DFT results

When SiH2Cl2 adsorbed on GaAs(110) carrying a single OH on every top-layer Ga and a single H on every top-layer As (coverage 0.74 × 10¹⁴ cm⁻², molecular state) is calculated with r²SCAN+rVV10 (remark: the surface is metastable, as it has a lower form; at best metastable, as a reacted form is lower in r2SCAN+rVV10), the distortion energy of the surface on adsorption is 0.38 eV, the adsorbate distortion energy is 1.03 eV, the E_int between the deformed adsorbate and surface is -2.10 eV, the nonlocal dispersion contribution to the adsorption energy is -0.30 eV, the change in zero-point energy upon adsorption is 0.04 eV and the highest harmonic vibrational frequency of the adsorbate is 2258 cm^-1.
We ran r²SCAN+rVV10 on Zr(NEtMe)4 adsorbed on bare rutile TiO2(110) (coverage 0.65 × 10¹⁴ cm⁻², molecular state) (remark: partly dissociated, with a bond stretched by over 18%; at best metastable, as a reacted form is lower in r2SCAN+rVV10; a bond of the surface opens) and found that its distortion energy of the surface on adsorption is 1.76 eV, its adsorbate distortion energy is 2.23 eV, its E_int between the deformed adsorbate and surface is -5.81 eV and its nonlocal dispersion contribution to the adsorption energy is -1.12 eV.
We ran r²SCAN+rVV10 on SiH2(NHtBu)2 adsorbed on bare GaN(10-10) (coverage 0.55 × 10¹⁴ cm⁻², molecular state) (remark: partly dissociated, with a bond stretched by over 18%) and found that its distortion energy of the surface on adsorption is 0.99 eV, its adsorbate distortion energy is 4.73 eV, its E_int between the deformed adsorbate and surface is -9.54 eV and its nonlocal dispersion contribution to the adsorption energy is -0.82 eV.
We ran r²SCAN+rVV10 on Mo(C6H6)2 adsorbed on Si(100)-(2×1), with one OH and one H on each dimer, and every OH on the same side of the row (coverage 0.85 per nm², intact) (remark: the surface is metastable, as it has a lower form) and found that its distortion energy of the surface on adsorption is 0.20 eV, its adsorbate distortion energy is 0.07 eV and its E_int between the deformed adsorbate and surface is -1.15 eV.
We ran r²SCAN+rVV10 on HfCp(NMe2)3 adsorbed on aminated monoclinic HfO2(001), with 3.8 bridging NH2 and 3.8 bridging OH per nm² (coverage 0.95 × 10¹⁴ cm⁻², molecular state) (remark: the surface is metastable, as it has a lower form) and found that its distortion energy of the surface on adsorption is 0.01 eV, its adsorbate distortion energy is 0.02 eV, its E_int between the deformed adsorbate and surface is -1.07 eV and its nonlocal dispersion contribution to the adsorption energy is -0.76 eV.